Ge on Si's site near the interface of SiO2 on Si0.5Ge0.5(001) strained to Si, 5.8 Å into the amorphous SiO2 from interface 1, at a site bonded to 4 O; HISS (remark: one site in one model; shallow levels aren't counted); charge state stable throughout the band gap of Si0.5Ge0.5: 0.00 e